Calculated properties

- monoclinic ZrO2 in P21/c, interstitial H next to interstitial H, charge +1, spin 1/2, about C1 symmetry, nucleus: Zr with 7 O at 2.07 to 2.27 Å, 3.25 Å from the atom with the most spin: HSE06 (remark: hardly checked against measurements for such a metal; this charge is never the stable one; the orbital term is left out, and may be large; the isotropic part lacks core polarization) Zr-91 spin-dipolar hyperfine constant A<sub>dip</sub> (A∥ = A<sub>iso</sub> + 2A_dip) -5.68 MHz
- monoclinic HfZrO<sub>4</sub> in Pc, pair made of an oxygen interstitial and a hydrogen interstitial defect, polar orthorhombic phase, Hf and Zr in alternate (001) planes, charge 0, spin 1/2, about C1 symmetry, nucleus: Zr with 8 O at 2.08 to 2.25 Å, 2.23 Å from the atom with the most spin: HSE06 (remark: this charge is never the stable one; the isotropic part lacks core polarization) Zr-91 spin-dipolar hyperfine constant A<sub>dip</sub> (A∥ = A<sub>iso</sub> + 2A_dip) 0.84 MHz